DFT results

PdNi3Si4 (#6) (+0.75% isotropic strain within the (001) plane) was studied in r2SCAN, where its mean density of states in a window of roughly ±0.2 eV centred on EF equals 0.241 states/eV per atom.